DFT results

Formula	Space group	Theory	Calculated band gap [eV]
CsF7Sb2	C2/c, monoclinic	G0W0 with spin-orbit coupling	7.46